Simulation summary

Ir in Fm-3m, interstitial-substitutional H-O pair, with O replacing Ir and displaced from the ideal lattice site,, supercell of 108 sites, d(H–O) = 4.22 Å, no host neighbors in common, CN(H–Ir) = 6, CN(O–Ir) = 3 by r2SCAN → off-center displacement of O 1.11 angstrom
gaseous BMe, name: methylboron by ωB97M-V without VV10//ωB97X-D3(BJ) (remark: not checked against measurements) → isotropic static electronic polarizability 5.38 Å³
diamond cubic Si in Fd-3m, In_Si-Ga_Si, charge -1, spin 1/2, about C3v symmetry, nucleus: Si with 3 Si at 2.33 to 2.34 Å and 1 In at 2.52 Å, 4.2 Å from the atom with the most spin, mean of 3 alike by HSE06 → Voronoi atomic spin population ρ 0.031 electrons, spin-up minus spin-down s occupation in the atom's PAW sphere 0.001 electrons, local p-channel spin population (PAW-sphere projection) 0.009 electrons, d-orbital spin population in the atom's PAW sphere 0.002 electrons
gaseous NEtMe, name: ethylmethylaminyl radical by ωB97X-D3(BJ) → minimum bond length d_min(C–H) 1.091 angstrom, largest bond distance r(C–H) 1.103 angstrom, bond distance R(C-C) 1.521 angstrom, C-N bond distance 1.438 angstrom
gaseous [Mo(NH2)5]2 by PBE0-D3(BJ) (remark: a ground state's spin is unsure) → r_min(Mo–N), centre to ligand 1.967 angstrom, maximum centre–ligand Mo–N bond distance 2.197 angstrom, q_IAO of the central Mo 1.59 e, Q_Bader of the central Mo 2.43 e, intramolecular distance between the two central atoms 3.566 angstrom
α-cristobalite SiO2(101) (4.9 single silanols per nm²) with adsorbed InBr3, molecular adsorption, coverage 0.61 nm⁻² by r2SCAN+rVV10 → Q_Bader(adsorbate), net -0.02 e, vacuum level shift upon adsorption 0.34 eV
In-Ga-Zn oxide (amorphous, 4:2:3 metal atomic ratio), O atom (neighbours Zn at 2.00 Å (which has 4 O), In at 2.19 Å (5 O), In at 2.21 Å (4 O), In at 2.23 Å (6 O); 3.14 Å from the defect) at an O vacancy (charge +1; the missing O was bonded to 1 In and 2 Ga; nearest metals Ga at 1.8 Å, In at 1.9 Å, Ga at 2.9 Å, In at 3.0 Å and Zn at 3.3 Å) by HSE06 on r2SCAN geometries (remark: not checked against measurements; a learned potential made the glass; this form is never the stable one in HSE06) → Fermi contact coupling A_iso of ¹⁷O -39.2 MHz, ¹⁷O hyperfine tensor eigenvalue closest to zero -28.9 MHz, intermediate-magnitude principal value of the ¹⁷O hyperfine tensor -29.1 MHz, ¹⁷O HFC tensor principal value of greatest magnitude -59.6 MHz
bare Mo(110), bis(cyclopentadienyl)ruthenium adsorbed, 1.12 nm² cell, gas at 10 Pa by transition-state theory on optB88-vdW//r2SCAN+rVV10 (remark: not checked against measurements; crowded by its periodic images; the adsorbed molecule has a nearly broken bond) → log10 of the equilibrium fractional coverage by the intact molecule at 250 °C, ignoring reactions 0.0
He + I system (two neutral atoms in free space), lowest state found, impact parameter b = 0, vs. Ecm by scalar-relativistic CCSD(T) (remark: not checked against measurements) → classical turning point at 1 eV 1.987 angstrom, classical turning point at 3 eV 1.642 angstrom, classical turning point at 10 eV 1.268 angstrom, classical turning point at 30 eV 0.970 angstrom, classical turning point at 100 eV 0.699 angstrom, classical turning point at 300 eV 0.4748 angstrom
second intermediate in the aqueous cleavage of the Si-O bond of SiF3-OSi(OH)3 (a cluster model of SiO2) by HF2⁻ with NH4⁺, 3 further explicit waters, etchant at 1 mol/L, its parts already together, associative path; at this point: adduct by B3LYP-D4/C-PCM → d(Si–O) for the bond to the leaving group 1.742 angstrom
bare hexagonal La2O3(0001), C atom (in C2H6N; bonded to 3 H and N) of the adsorbed product of the step SiMe3(NMe2) → SiMe3* + NMe2*, coverage 0.83 per nm² by r2SCAN+rVV10 (remark: the product may have lower forms) → C-H bond distance 1.10 angstrom, C-N bond distance 1.45 angstrom, vertical distance above the highest heavy atom of the adsorbate-free surface 2.3 angstrom
wurtzite Al0.67Sc0.33N in which Mg replaces 12.5% of the cations and 4.17% of the N sites are left vacant for charge compensation, zero stress, one Al26Sc16Mg6N46 special quasirandom structure (SQS) by PBEsol → static k value perpendicular to the c-axis at fixed strain 10.47, static dielectric constant along c at fixed strain 16.30
Ga2O3 in the amorphous state, O atom (bonded to 3 Ga; 3.22 Å from the defect) at an O vacancy (charge +2; the missing O was bonded to 3 Ga; nearest metals Ga at 1.9 Å, Ga at 2.0 Å, Ga at 2.1 Å, Ga at 2.7 Å and Ga at 2.9 Å) by LAK on r2SCAN geometries (remark: such values missed their lab check; a learned potential made the glass; the sign means little, as η is near 1) → C_Q(¹⁷O) 4.74 MHz
InGaZnO4 in the amorphous state, Ga atom (bonded to 4 O; 3.92 Å from the defect) at interstitial H (charge -1; as a hydroxyl; nearest metals Zn at 2.3 Å, Ga at 2.5 Å, Zn at 2.8 Å, Ga at 2.9 Å and Ga at 3.2 Å) by HSE06 on r2SCAN geometries (remark: such values missed their lab check; a learned potential made the glass; it may ionize in a larger cell; metals trap two of the electrons, and in HSE06 such forms are almost never as stable as charge +1; includes a lasting rearrangement of the glass) → ⁷¹Ga quadrupole coupling constant (C_Q) 20.9 MHz
In-Ga-Zn oxide (amorphous, 2:2:1 metal atomic ratio), O atom (neighbours Ga at 1.87 Å (which has 4 O), Ga at 1.88 Å (4 O), Zn at 2.10 Å (5 O)), defect-free quenched configuration #2, spectral broadening 1 eV, measured ZnO peak used as the energy calibration standard by r2SCAN with half a core hole (remark: not checked against measurements; a learned potential made the glass) → O K-edge absorption cross section at the 1st of 3 peaks 1.17 Mb, O K-edge XANES peak height (absolute cross section, 2nd of 3 peaks) 1.11 Mb, absolute height of the 3rd of 3 oxygen K-edge absorption peaks 0.84 Mb
AlSb in F-43m, 90° Shockley partial, Burgers vector 1/6⟨112⟩, line along ⟨110⟩, glide plane (111), core structure: glide set, with the single-period reconstruction, dipole array with cores 21 Å apart by r2SCAN (remark: not checked against measurements) → Kb²/4π 0.138 eV/Å, dislocation excess volume per unit length (average of Al and Sb cores) -0.6 Å³/Å
Ti in P63/mmc, C at a vacancy trap site, C coordinated by 6 Ti by PBEsol on rescaled r2SCAN geometries (remark: not checked against measurements; a site further from the vacancy may bind it more) → vacancy trapping energy of interstitial carbon neglecting zero-point energy (positive when trapping is favorable) -0.02 eV, trapping energy of interstitial carbon at the vacancy (positive if trapping is favourable, including r2SCAN zero-point energy) -0.02 eV
Si(001)/SiO2/Al2O3 stack, O atom (bonded to 2 Si at 1.62 to 1.63 Å with an angle of 124°; 1.7 Å into the amorphous SiO2 from the SiO2/Al2O3 interface nearest the channel's upper face) in a stack by HSE06 ΔSCF (remark: atoms' shifts narrowly missed their lab check; one small model of the interface) → O 1s core-level shift relative to the mean binding energy inside the amorphous SiO2 on the channel's top face -0.15 eV
amorphous GaZnO_x (Ga/Zn = 1/1), Zn atom (bonded to 4 O; 3.77 Å from the defect) at interstitial H (charge -1; as a hydroxyl; nearest metals Ga at 2.2 Å, Ga at 2.4 Å, Zn at 2.4 Å, Zn at 2.6 Å and Zn at 2.7 Å) by HSE06 on r2SCAN geometries (remark: such values missed their lab check; a learned potential made the glass; metals trap two of the electrons, and in HSE06 such forms are almost never as stable as charge +1; includes a lasting rearrangement of the glass) → ⁶⁷Zn NMR quadrupolar coupling parameter C_Q 17.8 MHz
the gas-phase dissociation PH2(SiH3) → PH(SiH3) + H by ωB97M-V//ωB97X-D3(BJ) (remark: not checked against measurements) → bond dissociation energy at 0 K 3.48 eV
α-Al2O3 in R-3c, H_i-F_O, charge +1, spin 1/2, about C1 symmetry, nucleus: O with 4 Al at 1.86 to 1.98 Å and 1 H at 2.05 Å, 2.05 Å from the atom with the most spin by HSE06 (remark: this charge is never the stable one) → ¹⁷O A-tensor eigenvalue of smallest magnitude -21.0 MHz, intermediate-magnitude principal value of the ¹⁷O hyperfine tensor -21.0 MHz, oxygen-17 hyperfine interaction tensor eigenvalue farthest from zero -44.0 MHz, core correction A1c to the ¹⁷O Fermi-contact hyperfine coupling 5.61 MHz
subsurface C interstitial at the Al-terminated RuAl(100) surface, 1.4 C atoms/nm², lowest-energy site within 2.15 Å below the surface by rev-vdW-DF2 (remark: this method missed its lab check on pure metals) → reaction energy for CH4(g) → C(absorbed) + 2 H2(g) (negative if exothermic) 2.93 eV, energy difference ΔE with respect to C at the surface adsorption site 0.49 eV
adsorbed NH3 on the Si-terminated (011) facet of PtSi (axes chosen so that b < a < c) by RPBE//rev-vdW-DF2 (remark: the same calculation in rev-vdW-DF2 missed its lab check on binding energies) → Gibbs free energy change on adsorption (harmonic) at 200 °C and 10 Pa 0.40 eV, Gibbs free energy change on adsorption (harmonic) at 300 °C and 10 Pa 0.62 eV, Gibbs free energy change on adsorption (harmonic) at 400 °C and 10 Pa 0.85 eV
ZrO2:Ca (Pca2₁, 3.12% cation-site substitution, 1.56% of O sites vacant for charge balance), in-plane cell vectors of the polar phase's (111) plane scaled by -3% biaxial strain, own orientation of lowest energy, one special quasi-random Zr31CaO63 cell by LDA (remark: not checked against measurements) → short lattice constant of the pseudocubic cell 4.985 angstrom, bpc (apc ≤ bpc ≤ cpc) 5.003 angstrom, largest of the three pseudocubic cell lengths 5.150 angstrom
H transfer from adsorbed CpH to the Si-terminated NiSi2(111) surface to leave adsorbed Cp by harmonic transition-state theory on rev-vdW-DF2 (remark: this method missed its lab check on barriers) → 200 °C forward rate constant, log10(k/s⁻¹) 2.5, 300 °C forward rate constant, log10(k/s⁻¹) 4.5, 400 °C forward rate constant, log10(k/s⁻¹) 6.0, log10 of the reverse rate constant in s⁻¹ at 300 °C, per site at unit coverages 5.2, log10 of the reactive sticking probability at 300 °C -1.5
the gas-phase reaction Ru(allyl)2(CO)2 + NH3 → Ru(allyl)(NH2)(CO)2 + propene by transition-state theory on PBE0-D3(BJ) (remark: not checked against measurements; the saddle lies below the separated products; the barrier from the reactants' complex may be much higher) → log10 of the pseudo-first-order rate constant in s⁻¹ at 100 Pa of co-reactant and 200 °C -4.8, log10 of the pseudo-first-order rate constant in s⁻¹ at 100 Pa of co-reactant and 300 °C -3.5, log10 of the pseudo-first-order rate constant in s⁻¹ at 100 Pa of co-reactant and 400 °C -2.7
BCl(NH2)⁺ formation from gas-phase BCl2(NH2) (e⁻ + BCl2(NH2) → BCl(NH2)⁺ + Cl + 2e⁻) by PBE0-D3(BJ)//ωB97X-D3(BJ) (remark: not checked against measurements) → 0 K thermochemical threshold energy 12.03 eV
In-Ga-Zn oxide (amorphous, 2:1:1 metal atomic ratio), O atom (bonded to 1 In and 2 Ga; 3.80 Å from the defect) at interstitial H (charge -1; as a hydroxyl; nearest metals Zn at 2.1 Å, Zn at 2.3 Å, Ga at 2.3 Å, In at 2.7 Å and In at 3.0 Å) by HSE06 on r2SCAN geometries (remark: such values missed their lab check; a learned potential made the glass; it may ionize in a larger cell; metals trap two of the electrons, and in HSE06 such forms are almost never as stable as charge +1) → C_Q(¹⁷O) 5.98 MHz
one rhodium atom on free-standing graphene with a six-atom hole (one ring) whose 6 rim atoms each carry one fluorine atom by rev-vdW-DF2 on r2SCAN+rVV10 geometries (remark: the same calculation in r2SCAN+rVV10 missed its lab check; a lower state that displaces an atom of the sheet isn't counted) → E_bind at the most favourable binding site, free-atom reference, positive when bound 2.13 eV, ΔE_min (ref. adatom on pristine sheet) -0.36 eV
amorphous In-Ga-Zn oxide (In:Ga:Zn = 3:1:2), O atom (bonded to 1 In and 2 Ga; 3.95 Å from the defect) at interstitial H (charge -1; as H on metal; nearest metals In at 1.8 Å, In at 2.1 Å, Zn at 2.6 Å, Ga at 3.1 Å and In at 3.2 Å) by r2SCAN (remark: such values missed their lab check; a learned potential made the glass; usually not the lowest form at this charge) → C_Q(¹⁷O) 4.94 MHz, ηQ 0.77
amorphous-phase Ru35Si65, from a melt-quench simulation by r2SCAN on PBEsol geometries (remark: a learned potential made the glass) → density of states at the Fermi energy N(EF) 0.23 states/(eV atom)
Si0.5Ge0.5(100)-(2×1), initially with one H on each dimer atom, in which 1.6 H per nm² have been swapped for F, 1.23 nm² supercell by r2SCAN+rVV10 (remark: one random arrangement of the alloy) → mean atoms-in-molecules (AIM) charge by Bader partitioning for added F with Si coordination number 1 -0.88 e, average F–Si distance for added F with 1 bonded Si neighbours 1.610 angstrom